Relaxed structures from a DFT study of SiH2I2 adsorbed on Si-terminated MnP-type RhSi(011) (axes b < a < c) precovered with 4.4 PF3 per nm²

They can include metastable forms and reference structures, such as a clean host or a free molecule. Learned potentials proposed many of the starting structures, and made any amorphous part.

A slab (F21H2I2P7Rh48Si49), relaxed in rev-vdW-DF2 with the first 48 atoms held:
129
Lattice="13.2151 0 0 -5.5688 11.9845 0 0 0 27.5" pbc="T T F"
Si 12.645 1.027 6
Si 5.431 1.414 6
Si 7.949 4.023 6
Si 0.735 4.41 6
Si 3.253 7.019 6
Si 9.255 7.406 6
Si -1.443 10.016 6
Si 4.559 10.403 6
Rh 10.353 0.718 6.726
Rh 1.421 2.201 6.726
Rh 5.657 3.714 6.726
Rh 9.94 5.197 6.726
Rh 0.961 6.71 6.726
Rh 5.244 8.194 6.726
Rh -3.735 9.707 6.726
Rh 0.548 11.19 6.726
Rh 3.475 0.243 6.992
Rh 7.711 1.756 6.992
Rh -1.221 3.239 6.992
Rh 3.015 4.752 6.992
Rh 7.298 6.235 6.992
Rh -1.681 7.748 6.992
Rh 2.602 9.231 6.992
Rh 6.838 10.744 6.992
Si 3.701 2.543 7.718
Si 9.702 2.93 7.718
Si -0.995 5.539 7.718
Si 5.006 5.926 7.718
Si 7.524 8.535 7.718
Si 0.31 8.922 7.718
Si 2.828 11.531 7.718
Si -4.386 11.918 7.718
Si 0.161 2.173 8.795
Si 6.162 2.559 8.795
Si 8.68 5.169 8.795
Si 1.466 5.556 8.795
Si 3.984 8.165 8.795
Si -3.23 8.552 8.795
Si -0.712 11.161 8.795
Si 5.289 11.548 8.795
Rh 6.848 0.35 9.521
Rh 11.084 1.863 9.521
Rh 2.152 3.346 9.521
Rh 6.388 4.859 9.521
Rh -2.544 6.343 9.521
Rh 1.692 7.856 9.521
Rh 5.975 9.339 9.521
Rh -3.004 10.852 9.521
Rh 4.217 1.403 9.739
Rh 8.453 2.912 9.728
Rh -0.486 4.399 9.723
Rh 3.76 5.911 9.726
Rh 8.041 7.396 9.732
Rh -0.947 8.909 9.735
Rh 3.338 10.39 9.726
Rh 7.582 11.899 9.732
Si 9.151 0.678 10.507
Si 1.899 1.093 10.51
Si 4.472 3.677 10.495
Si 10.406 4.106 10.52
Si -0.269 6.698 10.468
Si 5.717 7.093 10.519
Si 8.29 9.668 10.522
Si 1.014 10.092 10.524
Si 5.594 0.444 11.632
Si 11.717 0.766 11.608
Si 0.9 3.44 11.599
Si 7.041 3.77 11.62
Si 9.435 6.452 11.643
Si 2.35 6.778 11.609
Si 4.711 9.45 11.615
Si -2.375 9.775 11.647
Rh 3.298 0.179 12.246
Rh 7.73 1.567 12.218
Rh -1.391 3.171 12.22
Rh 3.039 4.556 12.183
Rh 7.129 6.18 12.226
Rh 2.436 9.177 12.215
Rh 6.846 10.555 12.224
Rh -1.682 7.582 12.27
Rh 0.332 5.614 12.477
Rh 0.662 1.174 12.802
Rh 5.03 2.586 12.807
Rh 9.205 4.164 12.818
Rh 8.838 8.596 12.827
Rh -0.19 10.144 12.843
Rh 4.168 11.588 12.834
Si 5.264 4.93 12.947
Rh 4.469 7.127 12.862
Si 9.953 1.946 12.961
Si 2.696 2.368 12.972
Si -1.938 5.343 13.03
Si 0.578 7.902 12.994
Si 6.493 8.34 12.993
Si -4.158 10.947 13.029
Si 1.842 11.338 13.019
P 0.098 1.618 14.9
P 5.133 2.18 14.992
P 8.758 4.091 15.002
P 3.728 6.888 14.957
P 8.934 8.187 15.015
P -0.628 10.077 15.023
P 4.489 11.095 14.977
F 0.592 3.021 15.44
F 11.842 1.693 15.497
F 3.406 5.43 15.502
F 2.403 7.561 15.499
F 3.779 9.852 15.644
F 5.931 10.844 15.588
F 6.015 1.053 15.666
F 8.232 2.756 15.672
F 7.765 5.089 15.719
F 9.826 7.071 15.694
F -1.171 8.748 15.692
F -1.608 11.081 15.746
F 3.778 1.871 15.767
F 7.586 7.872 15.791
F 5.571 3.384 15.917
F -3.849 9.403 15.931
F 9.567 0.186 16.024
F 0.726 0.73 16.05
F 10 4.293 15.959
F 0.62 10.263 15.977
F 4.706 7.313 16.115
I -0.254 5.881 17.339
H 2.196 3.743 17.524
Si 1.533 4.652 18.492
I 3.228 6.173 19.397
H 0.919 3.907 19.621

A slab (F21H2I2P7Rh48Si49), relaxed in rev-vdW-DF2 with the first 48 atoms held:
129
Lattice="13.2151 0 0 -5.5688 11.9845 0 0 0 27.5" pbc="T T F"
Si 12.645 1.027 6
Si 5.431 1.414 6
Si 7.949 4.023 6
Si 0.735 4.41 6
Si 3.253 7.019 6
Si 9.255 7.406 6
Si -1.443 10.016 6
Si 4.559 10.403 6
Rh 10.353 0.718 6.726
Rh 1.421 2.201 6.726
Rh 5.657 3.714 6.726
Rh 9.94 5.197 6.726
Rh 0.961 6.71 6.726
Rh 5.244 8.194 6.726
Rh -3.735 9.707 6.726
Rh 0.548 11.19 6.726
Rh 3.475 0.243 6.992
Rh 7.711 1.756 6.992
Rh -1.221 3.239 6.992
Rh 3.015 4.752 6.992
Rh 7.298 6.235 6.992
Rh -1.681 7.748 6.992
Rh 2.602 9.231 6.992
Rh 6.838 10.744 6.992
Si 3.701 2.543 7.718
Si 9.702 2.93 7.718
Si -0.995 5.539 7.718
Si 5.006 5.926 7.718
Si 7.524 8.535 7.718
Si 0.31 8.922 7.718
Si 2.828 11.531 7.718
Si -4.386 11.918 7.718
Si 0.161 2.173 8.795
Si 6.162 2.559 8.795
Si 8.68 5.169 8.795
Si 1.466 5.556 8.795
Si 3.984 8.165 8.795
Si -3.23 8.552 8.795
Si -0.712 11.161 8.795
Si 5.289 11.548 8.795
Rh 6.848 0.35 9.521
Rh 11.084 1.863 9.521
Rh 2.152 3.346 9.521
Rh 6.388 4.859 9.521
Rh -2.544 6.343 9.521
Rh 1.692 7.856 9.521
Rh 5.975 9.339 9.521
Rh -3.004 10.852 9.521
Rh 4.217 1.403 9.739
Rh 8.453 2.912 9.728
Rh -0.486 4.399 9.723
Rh 3.76 5.911 9.726
Rh 8.041 7.396 9.732
Rh -0.947 8.909 9.735
Rh 3.338 10.39 9.726
Rh 7.582 11.899 9.732
Si 9.151 0.678 10.507
Si 1.899 1.093 10.51
Si 4.472 3.676 10.495
Si 10.406 4.106 10.52
Si -0.269 6.699 10.468
Si 5.718 7.093 10.519
Si 8.29 9.668 10.522
Si 1.014 10.092 10.524
Si 5.594 0.444 11.632
Si 11.718 0.766 11.608
Si 0.9 3.44 11.599
Si 7.041 3.77 11.62
Si 9.435 6.452 11.643
Si 2.35 6.778 11.609
Si 4.712 9.45 11.615
Si -2.375 9.775 11.647
Rh 3.298 0.179 12.246
Rh 7.73 1.567 12.218
Rh -1.391 3.171 12.219
Rh 3.039 4.556 12.183
Rh 7.129 6.18 12.226
Rh 2.437 9.176 12.216
Rh 6.847 10.555 12.224
Rh -1.682 7.582 12.27
Rh 0.332 5.614 12.476
Rh 0.662 1.175 12.803
Rh 5.03 2.586 12.808
Rh 9.205 4.164 12.818
Rh 8.839 8.596 12.827
Rh -0.19 10.143 12.843
Rh 4.168 11.588 12.834
Si 5.264 4.93 12.947
Rh 4.469 7.126 12.862
Si 9.952 1.946 12.96
Si 2.697 2.368 12.973
Si -1.938 5.343 13.03
Si 0.578 7.901 12.994
Si 6.493 8.34 12.994
Si -4.158 10.948 13.03
Si 1.842 11.338 13.019
P 0.094 1.627 14.898
P 5.135 2.182 14.993
P 8.759 4.094 15.003
P 3.728 6.888 14.957
P 8.935 8.19 15.015
P -0.625 10.078 15.023
P 4.493 11.097 14.976
F 0.582 3.034 15.431
F 11.838 1.698 15.494
F 3.399 5.43 15.498
F 2.406 7.566 15.502
F 3.793 9.849 15.645
F 5.938 10.855 15.585
F 6.016 1.057 15.67
F 8.235 2.759 15.675
F 7.767 5.092 15.72
F 9.828 7.074 15.695
F -1.167 8.749 15.695
F -1.604 11.083 15.747
F 3.78 1.876 15.77
F 7.588 7.877 15.794
F 5.574 3.388 15.915
F -3.846 9.407 15.928
F 9.567 0.185 16.023
F 10.002 4.297 15.959
F 0.625 10.265 15.975
F 0.726 0.748 16.053
F 4.708 7.306 16.116
I -0.248 5.875 17.355
H 2.216 3.753 17.493
Si 1.552 4.639 18.48
I 3.239 6.154 19.41
H 0.947 3.869 19.596

A slab (F21H2I2P7Rh48Si49), relaxed in rev-vdW-DF2 with the first 48 atoms held:
129
Lattice="13.2151 0 0 -5.5688 11.9845 0 0 0 27.5" pbc="T T F"
Si 12.645 1.027 6
Si 5.431 1.414 6
Si 7.949 4.023 6
Si 0.735 4.41 6
Si 3.253 7.019 6
Si 9.255 7.406 6
Si -1.443 10.016 6
Si 4.559 10.403 6
Rh 10.353 0.718 6.726
Rh 1.421 2.201 6.726
Rh 5.657 3.714 6.726
Rh 9.94 5.197 6.726
Rh 0.961 6.71 6.726
Rh 5.244 8.194 6.726
Rh -3.735 9.707 6.726
Rh 0.548 11.19 6.726
Rh 3.475 0.243 6.992
Rh 7.711 1.756 6.992
Rh -1.221 3.239 6.992
Rh 3.015 4.752 6.992
Rh 7.298 6.235 6.992
Rh -1.681 7.748 6.992
Rh 2.602 9.231 6.992
Rh 6.838 10.744 6.992
Si 3.701 2.543 7.718
Si 9.702 2.93 7.718
Si -0.995 5.539 7.718
Si 5.006 5.926 7.718
Si 7.524 8.535 7.718
Si 0.31 8.922 7.718
Si 2.828 11.531 7.718
Si -4.386 11.918 7.718
Si 0.161 2.173 8.795
Si 6.162 2.559 8.795
Si 8.68 5.169 8.795
Si 1.466 5.556 8.795
Si 3.984 8.165 8.795
Si -3.23 8.552 8.795
Si -0.712 11.161 8.795
Si 5.289 11.548 8.795
Rh 6.848 0.35 9.521
Rh 11.084 1.863 9.521
Rh 2.152 3.346 9.521
Rh 6.388 4.859 9.521
Rh -2.544 6.343 9.521
Rh 1.692 7.856 9.521
Rh 5.975 9.339 9.521
Rh -3.004 10.852 9.521
Rh 4.217 1.403 9.739
Rh 8.453 2.912 9.728
Rh -0.486 4.399 9.723
Rh 3.76 5.911 9.725
Rh 8.04 7.396 9.733
Rh -0.947 8.91 9.735
Rh 3.339 10.39 9.726
Rh 7.582 11.899 9.731
Si 9.153 0.678 10.507
Si 1.897 1.093 10.512
Si 4.472 3.677 10.494
Si 10.406 4.105 10.522
Si -0.269 6.698 10.466
Si 5.717 7.093 10.521
Si 8.289 9.668 10.522
Si 1.015 10.092 10.522
Si 5.593 0.444 11.63
Si 11.72 0.768 11.61
Si 0.9 3.439 11.6
Si 7.042 3.771 11.62
Si 9.434 6.451 11.643
Si 2.353 6.777 11.609
Si 4.712 9.449 11.616
Si -2.378 9.775 11.646
Rh 3.297 0.178 12.245
Rh 7.731 1.567 12.218
Rh -1.39 3.172 12.223
Rh 3.039 4.556 12.182
Rh 7.129 6.18 12.228
Rh 2.437 9.177 12.213
Rh 6.846 10.556 12.224
Rh -1.683 7.582 12.267
Rh 0.331 5.614 12.474
Rh 0.664 1.177 12.811
Rh 5.03 2.585 12.805
Rh 9.206 4.164 12.819
Rh 8.838 8.596 12.828
Rh -0.191 10.143 12.834
Rh 4.168 11.588 12.834
Si 5.264 4.929 12.948
Rh 4.469 7.125 12.87
Si 9.954 1.945 12.962
Si 2.698 2.368 12.973
Si -1.938 5.345 13.032
Si 0.577 7.901 12.987
Si 6.491 8.34 12.998
Si -4.159 10.948 13.03
Si 1.842 11.338 13.015
P 0.106 1.609 14.914
P 5.137 2.176 14.989
P 8.764 4.089 15.005
P 3.705 6.875 14.959
P 8.937 8.185 15.015
P -0.625 10.076 15.012
P 4.485 11.09 14.976
F 11.849 1.695 15.507
F 0.613 3.002 15.471
F 3.375 5.418 15.493
F 2.367 7.55 15.469
F 3.776 9.844 15.639
F 5.927 10.839 15.589
F 6.021 1.049 15.659
F 8.24 2.753 15.675
F 7.776 5.086 15.729
F 9.826 7.066 15.69
F -1.147 8.738 15.684
F -1.611 11.068 15.745
F 3.786 1.867 15.766
F 7.588 7.876 15.794
F 5.581 3.381 15.911
F -3.838 9.397 15.932
F 9.562 0.177 16.027
F 10.01 4.287 15.959
F 0.626 10.275 15.96
F 0.722 0.703 16.055
F 4.654 7.3 16.142
I -0.121 5.645 17.34
H -1.181 8.501 18.473
Si -0.158 7.522 18.92
I 2.01 8.661 19.041
H -0.471 6.978 20.266

A slab (F21H2I2P7Rh48Si49), relaxed in rev-vdW-DF2 with the first 48 atoms held:
129
Lattice="13.2151 0 0 -5.5688 11.9845 0 0 0 27.5" pbc="T T F"
Si 12.645 1.027 6
Si 5.431 1.414 6
Si 7.949 4.023 6
Si 0.735 4.41 6
Si 3.253 7.019 6
Si 9.255 7.406 6
Si -1.443 10.016 6
Si 4.559 10.403 6
Rh 10.353 0.718 6.726
Rh 1.421 2.201 6.726
Rh 5.657 3.714 6.726
Rh 9.94 5.197 6.726
Rh 0.961 6.71 6.726
Rh 5.244 8.194 6.726
Rh -3.735 9.707 6.726
Rh 0.548 11.19 6.726
Rh 3.475 0.243 6.992
Rh 7.711 1.756 6.992
Rh -1.221 3.239 6.992
Rh 3.015 4.752 6.992
Rh 7.298 6.235 6.992
Rh -1.681 7.748 6.992
Rh 2.602 9.231 6.992
Rh 6.838 10.744 6.992
Si 3.701 2.543 7.718
Si 9.702 2.93 7.718
Si -0.995 5.539 7.718
Si 5.006 5.926 7.718
Si 7.524 8.535 7.718
Si 0.31 8.922 7.718
Si 2.828 11.531 7.718
Si -4.386 11.918 7.718
Si 0.161 2.173 8.795
Si 6.162 2.559 8.795
Si 8.68 5.169 8.795
Si 1.466 5.556 8.795
Si 3.984 8.165 8.795
Si -3.23 8.552 8.795
Si -0.712 11.161 8.795
Si 5.289 11.548 8.795
Rh 6.848 0.35 9.521
Rh 11.084 1.863 9.521
Rh 2.152 3.346 9.521
Rh 6.388 4.859 9.521
Rh -2.544 6.343 9.521
Rh 1.692 7.856 9.521
Rh 5.975 9.339 9.521
Rh -3.004 10.852 9.521
Rh 4.218 1.404 9.731
Rh 8.446 2.919 9.74
Rh -0.483 4.4 9.732
Rh 3.756 5.902 9.728
Rh 8.038 7.394 9.733
Rh -0.938 8.907 9.736
Rh 3.339 10.391 9.723
Rh 7.585 11.903 9.725
Si 9.118 0.707 10.468
Si 1.896 1.1 10.51
Si 4.466 3.676 10.528
Si 10.411 4.098 10.519
Si -0.24 6.674 10.507
Si 5.713 7.085 10.515
Si 8.299 9.665 10.5
Si 1.02 10.098 10.517
Si 5.611 0.462 11.646
Si 11.735 0.777 11.6
Si 0.893 3.453 11.61
Si 7.002 3.779 11.645
Si 9.418 6.447 11.627
Si 2.348 6.767 11.615
Si 4.728 9.434 11.606
Si -2.366 9.757 11.623
Rh 3.305 0.188 12.219
Rh -1.391 3.17 12.226
Rh 3.032 4.578 12.234
Rh 7.126 6.173 12.231
Rh -1.663 7.552 12.233
Rh 2.432 9.163 12.225
Rh 6.877 10.554 12.182
Rh 7.701 1.586 12.279
Rh 4.148 11.602 12.473
Rh 0.651 1.144 12.838
Rh 5.016 2.613 12.846
Rh 9.192 4.146 12.807
Rh 0.344 5.575 12.815
Rh 4.506 7.189 12.842
Rh 8.865 8.586 12.836
Rh -0.196 10.145 12.791
Si 9.964 1.901 12.989
Si 2.68 2.35 12.982
Si 5.234 4.969 13.044
Si -1.989 5.338 13.005
Si 0.568 7.921 12.952
Si 6.544 8.362 12.951
Si -4.128 10.932 12.98
Si 1.878 11.332 13.036
P -0.122 1.009 14.928
P 0.711 5.035 14.938
P 5.087 2.198 15.033
P 8.732 4.091 14.983
P 4.096 7.69 14.98
P 8.927 8.188 15.026
P -0.654 10.063 14.971
F 6.579 11.793 15.338
F 1.383 3.68 15.435
F 5.092 8.801 15.543
F -0.981 2.157 15.6
F 7.317 4.419 15.612
F 2.777 8.344 15.557
F -2.062 10.395 15.613
F 4.077 1.175 15.703
F 7.892 7.187 15.692
F 6.391 1.725 15.787
F 9.01 2.746 15.771
F 1.616 5.997 15.801
F -3.001 7.708 15.802
F -0.384 8.711 15.763
F -0.529 5.012 15.922
F 9.604 5.018 15.92
F 8.574 9.432 15.938
F 0.228 10.98 15.911
F 4.73 3.428 15.962
F 0.946 0.842 16.078
F 4.345 6.624 16.118
I 3.629 11.557 17.247
H 6.204 0.152 18.368
Si 7.571 0.43 18.875
I 7.779 2.845 19.244
H 2.26 11.73 20.168

A slab (F21H2I2P7Rh48Si49), relaxed in rev-vdW-DF2 with the first 48 atoms held:
129
Lattice="13.2151 0 0 -5.5688 11.9845 0 0 0 27.5" pbc="T T F"
Si 12.645 1.027 6
Si 5.431 1.414 6
Si 7.949 4.023 6
Si 0.735 4.41 6
Si 3.253 7.019 6
Si 9.255 7.406 6
Si -1.443 10.016 6
Si 4.559 10.403 6
Rh 10.353 0.718 6.726
Rh 1.421 2.201 6.726
Rh 5.657 3.714 6.726
Rh 9.94 5.197 6.726
Rh 0.961 6.71 6.726
Rh 5.244 8.194 6.726
Rh -3.735 9.707 6.726
Rh 0.548 11.19 6.726
Rh 3.475 0.243 6.992
Rh 7.711 1.756 6.992
Rh -1.221 3.239 6.992
Rh 3.015 4.752 6.992
Rh 7.298 6.235 6.992
Rh -1.681 7.748 6.992
Rh 2.602 9.231 6.992
Rh 6.838 10.744 6.992
Si 3.701 2.543 7.718
Si 9.702 2.93 7.718
Si -0.995 5.539 7.718
Si 5.006 5.926 7.718
Si 7.524 8.535 7.718
Si 0.31 8.922 7.718
Si 2.828 11.531 7.718
Si -4.386 11.918 7.718
Si 0.161 2.173 8.795
Si 6.162 2.559 8.795
Si 8.68 5.169 8.795
Si 1.466 5.556 8.795
Si 3.984 8.165 8.795
Si -3.23 8.552 8.795
Si -0.712 11.161 8.795
Si 5.289 11.548 8.795
Rh 6.848 0.35 9.521
Rh 11.084 1.863 9.521
Rh 2.152 3.346 9.521
Rh 6.388 4.859 9.521
Rh -2.544 6.343 9.521
Rh 1.692 7.856 9.521
Rh 5.975 9.339 9.521
Rh -3.004 10.852 9.521
Rh 4.218 1.403 9.739
Rh 8.453 2.912 9.729
Rh -0.486 4.399 9.722
Rh 3.759 5.91 9.725
Rh 8.04 7.396 9.733
Rh -0.947 8.909 9.735
Rh 3.338 10.39 9.726
Rh 7.583 11.9 9.733
Si 9.151 0.678 10.508
Si 1.901 1.093 10.507
Si 4.473 3.677 10.495
Si 10.405 4.106 10.521
Si -0.269 6.698 10.468
Si 5.717 7.093 10.521
Si 8.289 9.668 10.522
Si 1.014 10.092 10.524
Si 5.595 0.444 11.632
Si 11.715 0.765 11.608
Si 0.9 3.441 11.598
Si 7.042 3.771 11.621
Si 9.435 6.451 11.644
Si 2.353 6.778 11.609
Si 4.711 9.45 11.616
Si -2.376 9.774 11.646
Rh 3.298 0.178 12.244
Rh 7.73 1.567 12.22
Rh -1.391 3.172 12.219
Rh 3.039 4.556 12.182
Rh 7.128 6.18 12.227
Rh 2.437 9.178 12.216
Rh 6.845 10.555 12.224
Rh -1.682 7.582 12.27
Rh 0.332 5.615 12.477
Rh 0.662 1.173 12.793
Rh 5.029 2.587 12.807
Rh 9.205 4.164 12.821
Rh 8.837 8.595 12.826
Rh -0.191 10.145 12.841
Rh 4.17 11.589 12.836
Si 5.264 4.93 12.949
Rh 4.468 7.125 12.872
Si 9.953 1.947 12.963
Si 2.696 2.367 12.968
Si -1.938 5.343 13.033
Si 0.577 7.902 12.99
Si 6.491 8.34 12.996
Si -4.158 10.947 13.027
Si 1.843 11.339 13.021
P 0.102 1.614 14.893
P 5.128 2.185 14.994
P 8.761 4.088 15.007
P 3.708 6.879 14.961
P 8.927 8.189 15.014
P -0.633 10.084 15.018
P 4.504 11.096 14.977
F 0.603 3.012 15.44
F 11.847 1.691 15.486
F 3.343 5.426 15.489
F 2.395 7.584 15.493
F 3.815 9.842 15.646
F 5.952 10.861 15.58
F 6.007 1.061 15.675
F 8.23 2.753 15.673
F 7.771 5.087 15.726
F 9.816 7.072 15.695
F -1.179 8.754 15.69
F -1.614 11.088 15.739
F 3.772 1.885 15.769
F 7.577 7.875 15.788
F 5.569 3.394 15.913
F -3.857 9.405 15.93
F 9.575 0.178 16.029
F 0.733 0.713 16.028
F 10.004 4.283 15.963
F 0.613 10.268 15.977
F 4.675 7.268 16.144
I -0.259 5.975 17.292
H 2.086 3.762 17.715
Si 0.982 4.281 18.562
I -0.463 2.41 19.212
H 1.494 4.924 19.799
